Simulation summary

r2SCAN run on Ta substituting for Co at the Σ11 (113)[1-10] symmetric tilt grain boundary in fluorite CoSi2, one solute atom per 0.94 nm² (remark: not checked against measurements) finished: segregation energy at the most stable site, relative to a substitutional site in bulk CoSi2 (negative = favorable segregation) = -1.76 eV